{"formula": "Pd2Sb", "sg": "Cmc21", "xc": "r²SCAN", "Debye temperature from elastic wave velocities [K]": 255.3}
{"formula": "AlB4N5", "sg": "I-4m2", "case": "-1% biaxial strain in the (100) plane", "xc": "HSE06", "calculated electronic band gap [eV]": 4.60}
{"formula": "Lu2AsTe", "sg": "P6_3/mmc, no. 194", "xc": "HISS+SOC", "calculated electronic band gap [eV]": 0.00}
{"formula": "C18H10F3NO6S4", "sg": "P-1", "xc": "PBE0", "calculated Eg^dir [eV]": 2.489}
{"formula": "RbRuO3", "sg": "P21/c", "xc": "PBEsol", "remark": "not the ground state", "ρ [g/cm3]": 3.724, "average nearest-neighbor distance ⟨dNN⟩ [Å]": 1.997, "unit-cell edge length a [Å]": 7.273, "unit-cell edge length b [Å]": 5.484, "c-axis lattice parameter [Å]": 11.76, "β angle of the conventional unit cell [°]": 116.8}
{"formula": "ordered SnHgSe0.5Te1.5", "sg": "Cmmm, no. 65", "xc": "r²SCAN", "volume per atom [Å3/atom]": 28.9}
{"formula": "MnNi5Ga4", "sg": "P4/mmm, no. 123", "case": "under 5 GPa pressure", "xc": "WC", "density of electronic states g(E) within roughly 0.2 eV on either side of the Fermi level [states/eV per atom]": 0.515, "degree of spin polarisation around EF [%]": -10.58, "maximum site-projected spin moment [μB]": 3.551}
{"formula": "RuInS4", "sg": "P2_1/c, no. 14", "xc": "LDA", "remark": "doubtful: it includes the strain energy of another functional's geometry", "ΔHf [eV per atom]": -0.47}
{"formula": "Mg2InSbO6", "sg": "R3, no. 146", "case": "uniaxially strained by +1% along [0001]", "xc": "r²SCAN", "median energy of optical excitations [eV]": 9.787, "strain energy [meV atom⁻¹]": 0.683, "applied uniaxial stress (σ > 0 for tension) [GPa]": 2.234}
{"formula": "Ba2Sr2SnS5", "sg": "P1, no. 1", "case": "ordered, space group P1, 50% unlike pairs", "xc": "PET-OMat-S (machine-learned potential)", "remark": "doubtful: the cells may differ in a second way, such as a distortion that only some of them made, so their differences needn't come from the stated change", "relative energy vs. Cm ordering [meV atom⁻¹]": -0.903}
{"formula": "TiPdNiAl", "sg": "P-6m2, no. 187", "case": "same cell size and shape as HfPdNiAl", "xc": "LAK", "density of electronic states g(E) within roughly 0.2 eV on either side of the Fermi level [states/eV per atom]": 0.682}
{"formula": "HgTaNi2", "sg": "P4/mmm, no. 123", "xc": "HSE06", "density of electronic states g(E) within roughly 0.2 eV on either side of the Fermi level [states/eV per atom]": 0.255, "mean Fermi velocity ⟨vF⟩ [10⁵ m/s]": 6.736}
{"formula": "ZnO", "sg": "P3m1, no. 156", "case": "uniaxially strained by +1.2% along [11-20]", "xc": "HSE06", "power reflection coefficient at 589 nm [%]": 11.88, "real refractive index (589 nm)": 2.052, "absorption index k at 589 nm": 0.000, "real refractive index (193 nm)": 1.888, "absorption index k at 193 nm": 0.335, "measured": "unstrained ZnO (wurtzite, P63mc): refractive index 2.029 (one of two listed values)"}
{"formula": "C10H10Cl2HgN6O2", "sg": "P-1, no. 2", "case": "under 1.5 GPa pressure", "xc": "DD-RSH-CAM", "calculated electronic band gap [eV]": 5.13}
{"formula": "RbInBiH", "sg": "R3m, no. 160", "xc": "HSE06", "volume per atom [Å3/atom]": 32.6}
{"formula": "Ni3Cd", "sg": "I4/mmm, no. 139", "case": "NM calculation", "xc": "BEEF-vdW", "remark": "doubtful: it includes the strain energy of another functional's geometry", "total energy minus that of the run with ferromagnetic starting moments [meV per Ni atom]": 14.58}